{"compound": "amorphous InGaZnO4 (cooled at 270 K/ps)", "system": "O atom (bonded to 1 In, 2 Ga and 1 Zn; 2.98 Å from the defect) at interstitial H (charge -1; as a hydroxyl; nearest metals Ga at 2.3 Å, Ga at 2.6 Å, In at 2.9 Å, Ga at 2.9 Å and Zn at 3.0 Å)", "method": "r2SCAN meta-GGA", "remark": "such values missed their lab check; a learned potential made the glass; metals trap two of the electrons, and in HSE06 such forms are almost never as stable as charge +1; includes a lasting rearrangement of the glass", "nuclear quadrupole coupling constant C_Q of ¹⁷O [MHz]": 2.40, "electric field gradient asymmetry parameter": 0.57}